DFT results

| Compound | Space group | Case | Method | Result |
|---|---|---|---|---|
| Cs2FeBr6 | Fm-3m, cubic | - | r²SCAN+rVV10 | E_form -1.26 eV atom⁻¹ |
| Na2ScTl | Fm-3m, cubic | - | r2SCAN | calculated energy band gap 0.00 eV |
| Y3Si2C2 | Imma, orthorhombic | nonmagnetic calculation | PBE | V/N 18.4 Å3/atom |
| NpSe3 | P2_1/m, monoclinic | - | r²SCAN+rVV10 | E_form -1.24 eV atom⁻¹ |
| Ca2Hg3Tl3 | Im-3m, cubic | - | r2SCAN | magnetization M 0.00 μB per atom |
| TiV2TcO8 | C2/m | - | r²SCAN+U | maximum local magnetic moment 1.57 μ_B; saturation magnetic polarisation J_s 0.47 T; min(E_non-FM) − E_FM 7.1 meV per magnetic atom |
| Si2O3Br2 | C2, monoclinic | - | HSE06 | calculated energy band gap 6.27 eV |
| Mg3PoSe2 | P63/mmc | - | HSE06 | calculated energy band gap 0.87 eV |
| dirubidium disulfide | P-62m, hexagonal | - | r²SCAN+rVV10 | magnetization M 0.00 μB per atom |
| Pb2HoSI5 | P-3m1, trigonal | - | PBE | crystal density 5.23 g/cm³; formation energy ΔE_cp relative to the most competing phases 16 meV per atom |
| GaSbO4 | I41md | - | r2SCAN | V/N 10.8 Å3/atom |
| Ce2Ir6Zn11 | R-3m, rhombohedral | - | PBE | maximum local magnetic moment 0.43 μ_B; saturation magnetic polarisation J_s 0.03 T; abs((N_↑ − N_↓)/(N_↑ + N_↓)) at E_F 33 %; min(E_non-FM) − E_FM 1 meV per magnetic atom |
| elpasolite cesium sodium scandium chloride | - | - | HSE06 | calculated smallest direct gap 5.54 eV |
| LiIr2Ga4 | P4/mmm, tetragonal | - | r2SCAN | magnetization M 0.00 μB per atom |
| Fe2Ni3Pt3 | Pmmm, orthorhombic | - | r2SCAN | V/N 12.9 Å3/atom |
| MgCd2Tl | Fm-3m, cubic | - | r2SCAN | V/N 24.2 Å3/atom |
| CaTiBi | P4/nmm, tetragonal | - | r2SCAN | V/N 26.2 Å3/atom |
| CaAl4 | I4/mmm | - | r2SCAN | shear elastic modulus 27 GPa; E 71 GPa |
| FeSbO3 | Pcca, orthorhombic | - | r2SCAN | V/N 13.8 Å3/atom |
| Fe2CoP | I-4, tetragonal | - | PBE | maximum local magnetic moment 2.27 μ_B; saturation magnetic polarisation J_s 1.28 T; abs((N_↑ − N_↓)/(N_↑ + N_↓)) at E_F 48 %; min(E_non-FM) − E_FM 66 meV per magnetic atom |
| W3Cr3B2C | P-62m, hexagonal | - | PBE | V/N 10.6 Å3/atom |
| Ca3MnO4 | P2/c | double counting: following, kelvin: 600 | PBEsol+DMFT at 600 K | magnetic-ion character at the poorer band edge in DMFT, set to 0 if gapless or if a wide band determines the gap 19 %; mean long-time local moment on manganese in dynamical mean-field theory 4.9 μ_B |
| V8O7F2 | R-3m, rhombohedral | - | r²SCAN+rVV10 | maximum local magnetic moment 2.12 μ_B; saturation magnetic polarisation J_s 0.00 T; min(E_non-FM) − E_FM -418.8 meV per magnetic atom |
| rubidium tetrafluorozincate | Pnma, orthorhombic | - | r²SCAN+rVV10 | calculated smallest direct gap 5.52 eV |